{"formula": "non-crystalline 58SiO2–26BaO–16ZrO2 (mol%)", "xc": "r2SCAN+rVV10", "remark": "a learned potential made the glass", "harmonic c_V at 500 K [kJ/(kg K)]": 0.604, "harmonic c_V at 600 K [kJ/(kg K)]": 0.635}
{"formula": "amorphous Ti85Bi10W5 oxide", "xc": "r2SCAN+rVV10", "remark": "a learned potential made the glass", "harmonic c_V at 500 K [kJ/(kg K)]": 0.644, "harmonic c_V at 600 K [kJ/(kg K)]": 0.668}